Computed values

We ran r²SCAN on K₂TiH₆ (No. 189) and found that its static dielectric constant κ is 8.9.
We ran GGA-PBEsol on SrMgAl2 (R3m) and found that its density of states within about 0.2 eV of the Fermi energy is 0.669 states/eV per atom, its average band velocity magnitude at EF is 4.719 10⁵ m/s, its Voigt–Reuss–Hill shear modulus is 20.64 GPa, its aggregate Young's modulus Y (VRH) is 51.73 GPa, its C11 is 78.95 GPa and its C12 is 31.17 GPa.
We ran r²SCAN+SOC on vacancy-ordered double perovskite rubidium hexachlorostannate (No. 225) and found that its formation enthalpy is -1.76 eV/atom. Experiment gives it a formation enthalpy of -1529 kJ/mol (single crystal, 298 K).
We ran GGA-PBEsol on ordered Cd₀.₂₅Zn₀.₇₅Te₀.₅S₀.₅ (No. 38) and found that its longitudinal sound speed in the polycrystalline material is 4.098 km s⁻¹, its transverse sound velocity vt of the polycrystalline aggregate is 2.100 km s⁻¹ and its Debye temperature (elastic) is 240.5 K.